Calculated properties

triclinic C16H19ClO2S [#2] was studied in r2SCAN+rVV10, where its shortest C–H distance equals 1.08 Å, its minimum C–C interatomic distance equals 1.36 Å, its shortest C–O distance equals 1.37 Å, its shortest O–S distance equals 1.50 Å and its shortest C–Cl distance equals 1.74 Å. monoclinic SrCoNpO5 [#15] was studied in r2SCAN+U, where its shortest Co–O distance equals 1.95 Å, its shortest Np–O distance equals 2.01 Å and its shortest Sr–O distance equals 2.46 Å. Within r2SCAN+U, orthorhombic Na5NiO2(CO3) [#25] is found to have a shortest C–O distance of 1.29 Å, a shortest Ni–O distance of 1.77 Å and a shortest Na–O distance of 2.22 Å. Within r2SCAN, monoclinic Ag2CuRhF6 [#14] is found to have a shortest Rh–F distance of 2.03 Å, a shortest Cu–F distance of 2.08 Å and a shortest Ag–F distance of 2.42 Å. monoclinic Li2CuNpS4 [#10] was studied in r2SCAN, where its shortest Cu–S distance equals 2.36 Å, its shortest Li–S distance equals 2.50 Å and its shortest Np–S distance equals 2.57 Å. monoclinic Ni5Pt7 [#6] was studied in r2SCAN, where its shortest Ni–Pt distance equals 2.52 Å, its minimum Ni–Ni interatomic distance equals 2.55 Å and its minimum Pt–Pt interatomic distance equals 2.67 Å. cubic AgZnCo4Se8 [#216] was studied in r2SCAN, where its shortest Co–Se distance equals 2.36 Å, its shortest Zn–Se distance equals 2.45 Å and its shortest Ag–Se distance equals 2.52 Å. Ba6AuO2 [C2/c] was studied in r2SCAN+rVV10, where its shortest Ba–O distance equals 2.49 Å and its shortest Ba–Au distance equals 3.24 Å. Within r2SCAN, tetragonal IrPtZn2 [#123] is found to have a shortest Ir–Zn distance of 2.62 Å and a shortest Pt–Zn distance of 2.62 Å. Within r2SCAN+rVV10, monoclinic NaBa2AcSe4 [#10] is found to have a shortest Ac–Se distance of 3.09 Å, a shortest Na–Se distance of 3.12 Å and a shortest Ba–Se distance of 3.25 Å. L12 Ni3Ge was studied in r2SCAN, where its shortest Ni–Ge distance equals 2.50 Å and its minimum Ni–Ni interatomic distance equals 2.50 Å. Within r2SCAN, orthorhombic BaAgGa2Sn [#44] is found to have a shortest Ag–Ga distance of 2.63 Å, a shortest Ga–Sn distance of 2.79 Å and a shortest Ba–Ga distance of 3.53 Å. hexagonal KNiBr3 [#194] was studied in r2SCAN+U+rVV10, where its shortest Ni–Br distance equals 2.55 Å and its shortest K–Br distance equals 3.60 Å. Within r2SCAN, Y2CuSe [Cmcm] is found to have a minimum Cu–Cu interatomic distance of 2.65 Å and a shortest Y–Se distance of 2.86 Å. Within r2SCAN+rVV10, orthorhombic CuHgSCl [#51] is found to have a shortest Cu–S distance of 2.23 Å, a shortest Cu–Cl distance of 2.31 Å and a shortest Hg–S distance of 2.38 Å. Within r2SCAN+rVV10, C13H23ClO [P21] is found to have a shortest H–O distance of 0.97 Å, a shortest C–H distance of 1.09 Å, a shortest C–O distance of 1.43 Å, a minimum C–C interatomic distance of 1.51 Å and a shortest C–Cl distance of 1.85 Å.